Calculated properties

Q: What does PBE+D3(BJ) give for an isolated sheet of Sb6STe8 in C2/m (1-layer)?
A: The formation energy from the elements is -0.06 eV per atom.

Task: estimate the PET-OMat-S (machine-learned potential) result for Sc3B5AsP7 in Pm.
Answer: formation energy from the elements -0.35 eV per atom

Task: estimate the SevenNet-l3i5 (machine-learned potential) result for YRu2Si2 in I4/mmm.
Answer: atomic volume 16.8 A^3/atom

Q: What does r2SCAN give for the (0001) surface of BaPb3 in R-3m (22.6 Å film)?
A: The DOS within ~0.2 eV of E_F is 0.440 states/eV per atom.

Task: estimate the r2SCAN result for Al2Ga4As5N in Pm.
Answer: a 6.697 Å, b lattice parameter 3.859 Å and cell length c 9.428 Å

Q: What does PBEsol give for a (10-11) slab of Pt2Cu3 intermetallic in R-3m (9.2 Å thick)?
A: The γ_surf is 2.05 J m⁻².

Task: estimate the HSE06@PBE result for the GeSi3(100) surface in P2/m (12.8 Å film with H-terminated surfaces).
Answer: theoretical band gap 1.48 eV

Task: estimate the PBE+D3 result for cesium lithium chloride (Cs2LiCl3) in Cmcm.
Answer: theoretical band gap 5.11 eV